DFT results

| Formula | Space group | System | Method | Remark | Surface energy per unit area [J/m2] |
|---|---|---|---|---|---|
| OsSnS | Pmn21 | (100) surface, 4.6 Å film | DFT (PBE) | doubtful: it includes the strain energy of another functional's geometry | 1.30 |
| rhombohedral Mo2N (dimolybdenum nitride) | R-3m | (11-20) surface, film thickness 7.2 Å | DFT (PBEsol) | - | 3.09 |